At the transition-state theory on optB88-vdW//r²SCAN+rVV10 level, the reaction MoO2Cl2 → MoO2Cl* + Cl* at a full inhibitor layer of butanethiol (bound by BuSH + OH* → C4H9S* + H2O; 3.8 per nm²) on hydroxylated (-111) surface of monoclinic HfO2 with terminal and bridging OH coverages of 2.3 and 2.3 nm⁻², respectively (supercell area 1.31 nm², p_gas = 10 Pa) (remark: not checked against measurements; from a constrained structure, not a true saddle; the top may be a constrained point on the way into the layer; the top of the way in, as none of the reaction's own was located; with estimated vibrations) shows a log10 of the forward rate constant from the adsorbed state (s⁻¹) at 400 °C of 7.7. At the transition-state theory on rev-vdW-DF2//r²SCAN+rVV10 level, the reaction C8H17S* + H2 → OctSH + H* at a full inhibitor layer of 1-octanethiol (bound by OctSH → C8H17S* + ½ H2; 5.6 per nm²) on bare TiN(100) surface (supercell area 1.78 nm², p_gas = 10 Pa) (remark: r2SCAN+rVV10 missed its lab check on layers' densities and losses) shows an activation energy from the local Arrhenius slope for gaseous product desorption at 250 °C of 1.18 eV and a log10[k_des(product) (s⁻¹)] at 250 °C of 9.7.